Computed values

| compound | symmetry | system | method | mean density of states in a window of roughly ±0.4 eV centred on EF [states/eV per atom] |
|---|---|---|---|---|
| ordered In0.75Ga0.25P0.25Sb0.75 | R3m, No. 160 | silicon substituting for phosphorus (Si_P), 1 out of 4 | DFT-r2SCAN | 0.156 |
| Pd2Bi | Cmc21, No. 36 | - | r²SCAN+SOC | 0.352 |
| K2AgCuF6 | I4/mmm, No. 139 | neutral helium at an interstitial site (He_i), 30-atom supercell | DFT-r2SCAN | 0.317 |
| Sr2Pt5Ag5 | Pmmm, No. 47 | gold substituting for platinum (Au_Pt) (next to 5 Ag and 3 Pt), 1 out of 10 | DFT (LDA) | 0.382 |